1. Cu (Fm-3m), pair of carbon and hydrogen interstitials, supercell of 108 sites, pair distance 3.63 Å, 1 shared host neighbour, C with 6 and H with 6 neighbouring Cu: PBEsol on rescaled r²SCAN geometries (remark: not checked against measurements) pair binding energy (positive when binding is favorable) -0.015 eV
2. Al (Fm-3m), substitutional-interstitial W-O pair (W on the Al site), cell with 108 lattice sites, defect–defect distance 4.31 Å, 1 bridging host atom, O 4-fold coordinated to Al: RPBE on rescaled r²SCAN geometries (remark: not checked against measurements; takes r2SCAN's k-mesh correction, which is too large for this functional; may not be converged with the k-mesh) pair binding energy (positive when binding is favorable) 0.085 eV